Simulation summary

## Ga2B2As3Sb (space group P3m1), ε_biax = +2% in the (10-10) plane, all other strains zero
PBEsol results
DOS within ~0.2 eV of E_F: 0.229 states/eV per atom
strain energy E_s: 8.996 meV atom⁻¹
average in-plane normal stress (+ tensile, − compressive): 3.648 GPa

## FeTe3 (space group P21/m), keeping the TiTe3 lattice
MS1 results
DOS within ~0.2 eV of E_F: 0.645 states/eV per atom

## TaWMo4RhIr (space group Pmm2)
LDA results
DOS within ~0.2 eV of E_F: 1.144 states/eV per atom

## CaCoCuSi2 (space group I-4m2)
WC results
DOS within ~0.2 eV of E_F: 0.651 states/eV per atom

## V4ZnAlC2 (space group P-6m2), +3% uniaxial strain along [1-100]
r2SCAN results
DOS within ~0.2 eV of E_F: 0.586 states/eV per atom
strain energy E_s: 9.586 meV atom⁻¹
stress along the uniaxial loading direction (positive for tension): 8.638 GPa

## Pd6SbTe2 (space group I4mm)
r2SCAN+rVV10 results
DOS within ~0.2 eV of E_F: 0.507 states/eV per atom

## Ba2Ca2LiZn (space group Amm2)
r2SCAN-L results
DOS within ~0.2 eV of E_F: 1.008 states/eV per atom

## Cu3In2Sn (space group Amm2)
r2SCAN results
DOS within ~0.2 eV of E_F: 0.346 states/eV per atom

## epsilon-dititanium nitride, (100) in-plane biaxial strain of -1.2%
r2SCAN+D3(BJ) results
DOS within ~0.2 eV of E_F: 0.435 states/eV per atom
strain energy E_s: 3.376 meV atom⁻¹
average in-plane normal stress (+ tensile, − compressive): -3.751 GPa

## RhCo7 (space group Fm-3m), +1.5% biaxial strain in the (001) plane
r2SCAN results
DOS within ~0.2 eV of E_F: 0.722 states/eV per atom
near-E_F spin polarization: -62.69 %
maximum local spin moment: 2.000 Bohr magnetons

## CoAg2Cu (space group P4/mmm), keeping the CoPt2Cu lattice
LDA results
DOS within ~0.2 eV of E_F: 0.964 states/eV per atom
near-E_F spin polarization: -72.66 %
maximum local spin moment: 1.597 Bohr magnetons

## Ti3Sb4 (space group I4/mmm)
PBEsol results
DOS within ~0.2 eV of E_F: 0.773 states/eV per atom

## CaSb2RuO6 (space group R3), -1.5% strain applied along the [0001] axis
OFR2 results
DOS within ~0.2 eV of E_F: 0.399 states/eV per atom
near-E_F spin polarization: -98.02 %
maximum local spin moment: 1.300 Bohr magnetons

## Cr3Au5 (space group Cmmm)
PBEsol results
remark: not the ground state
DOS within ~0.2 eV of E_F: 0.786 states/eV per atom
near-E_F spin polarization: 45.27 %
maximum local spin moment: 3.575 Bohr magnetons

## Ta5WMn4 (space group P4/mmm)
LDA results
DOS within ~0.2 eV of E_F: 0.523 states/eV per atom

## NpOSe (space group P4/nmm), +2.4% strain along the [100] axis, no transverse cell relaxation
PBEsol+SOC results
remark: doubtful
DOS within ~0.2 eV of E_F: 1.506 states/eV per atom